DFT results

| Formula | Symmetry | System | Theory | Remark | Result |
|---|---|---|---|---|---|
| amorphous In-Ga oxide (In:Ga = 2:1) | - | O atom (of those within 4 Å) whose 1s level changes most at interstitial H (charge -1) | r2SCAN ΔSCF | not checked against measurements; a learned potential made the glass; some sites aren't minima in HSE06; some sites include a lasting rearrangement of the glass; most sites probably have a lower form | 1σ scatter in ΔE_B(O 1s) over 32 sites 0.37 eV |
| gas-phase ligand exchange Pt(CH₃)₂(cod) + GeH₄ ⟶ PtH(CH₃)(cod) + GeH₃CH₃ | - | cod: 1,5-cyclooctadiene | PW6B95-D3(BJ)//ωB97X-D3(BJ) | not checked against measurements | H(products) − H(reactants) at 298 K -22.3 kJ mol⁻¹ |
| MgZnO₂ | No. 26 | In dopant on a Mg site (In(Mg)), alloy with ordered site occupancies | r2SCAN with HSE06 band edges | a further charge may be stable; this method missed its lab check | most positive stable charge state 1 e; lowest stable defect charge state 0.00 e |
| amorphous HfO2 between Ti3AlC(001) electrodes | - | O atom (bonded to 1 Ti at 1.98 Å and 2 Hf at 2.02 to 2.06 Å; 4.1 Å from the defect's centre; 2.0 Å into the amorphous HfO2 from the electrode's outer plane) at O on C's site (2.0 Å into the electrode from the electrode's outer plane) in a stack | PBEsol ΔSCF on r2SCAN geometries | atoms' shifts narrowly missed their lab check; one small model of the interface; the stack's own moments are left out; the oxide's binding energies are probably too high | O 1s XPS peak position in binding energy (E_F = 0, calibrated to one measured peak) 531.03 eV |